First-principles data

## MgLaAgSi2 (I-4m2)
HSE06 results
density of electronic states g(E) within roughly 0.2 eV on either side of the Fermi level: 0.331 states/eV per atom

## Sn4S5 (I4/m, tetragonal), ε_biax = +2.4% in the (110) plane, all other strains zero
HSE06 results
computed energy gap: 0.00 eV

## VS2 (vanadium disulfide) (R-3m, rhombohedral), (0001) biaxial strain, ε = +0.8%
r2SCAN+D3(BJ) results
V/N: 17.5 Å³/atom

## NbFePt2 (P4/mmm, tetragonal)
r2SCAN results
density of electronic states g(E) within roughly 0.2 eV on either side of the Fermi level: 0.859 states/eV per atom
Fermi-surface average of vF: 2.585 10⁵ m/s
degree of spin polarisation around EF: -4.68 %
highest spin moment of any atom: 2.589 Bohr magnetons